Simulation summary

We ran DFT-HSE06 on monoclinic Ta2PtTe5Se in Cm (remark: doubtful: it includes the strain energy of another functional's geometry) and found that its excess enthalpy over a mechanical mixture of C2/m PtTa2Se6 and C2/m PtTa2Te6 is 7.019 meV atom⁻¹. When monoclinic Ta2PtTe3Se3 in Cm is calculated with optB88-vdW (remark: doubtful: it includes the strain energy of another functional's geometry), the excess enthalpy over a mechanical mixture of C2/m PtTa2Se6 and C2/m PtTa2Te6 is -5.844 meV atom⁻¹.